| compound | case | functional | remark | result |
|---|---|---|---|---|
| rearranged form of amorphous SiO2 with F | recoil ejection of SiF from the surface, kick along the outward normal to the group SiF as a whole, which has 3 Si-O bonds to the surface and whose Si lies 1.22 Å below the highest atom, 1.45 nm² cell at 0 K | r2SCAN+rVV10 on r2SCAN geometries | not checked against measurements; a learned potential made the glass | unrelaxed removal energy of neutral SiF (all atoms fixed) 16.44 eV |
| fluorinated monoclinic HfO2(001), with 7.6 bridging F per nm², then modified (added HF: 0.9 per nm²) | recoil ejection of H from the surface, kick along the outward normal to the H atom, which has 1 H-O bond to the surface and lies 0.04 Å below the highest atom, 1.06 nm² cell at 0 K | RPBE on r2SCAN geometries | not checked against measurements | single-point removal energy of neutral H with no geometry optimization 5.12 eV |
| initially bare Al(110), then modified (added Br: 1.1 per nm²) | recoil ejection of AlBr from the surface, kick along the outward normal to the group AlBr as a whole, which has 7 Al-Al bonds to the surface and whose Al lies 2.32 Å below the highest atom, 0.90 nm² cell at 0 K | r2SCAN meta-GGA | this method missed its lab check on differences between elements' cohesive energies | unrelaxed removal energy of neutral AlBr (all atoms fixed) 2.45 eV |
| silicon (100)-(2×1) with coadsorbed OH and H (one of each per dimer, non-alternating along the row) after replacement of OH with fluorine to a coverage of 0.8 × 10¹⁴ atoms/cm² | recoil ejection of SiF from the surface, entire SiF fragment knocked perpendicularly away from the surface, initially held by 3 Si–Si bonds with its Si atom 2.11 Å lower than the highest atom, lateral cell area 1.18 nm², 0 K | r2SCAN+rVV10 on r2SCAN geometries | the same calculation in r2SCAN missed its lab check on differences between elements' cohesive energies | unrelaxed removal energy of neutral SiF (all atoms fixed) 6.57 eV |
| initially clean Ge(100)-p(2×2) (asymmetric dimers) with 3.1 HCl/nm² added | recoil ejection of H from the surface, H coordinated to 1 Ge of the surface, topmost atom 0.52 Å higher, H kicked straight out along the normal, lateral cell area 1.28 nm², 0 K | r2SCAN meta-GGA | this method missed its lab check on differences between elements' cohesive energies | single-point removal energy of neutral H with no geometry optimization 3.17 eV |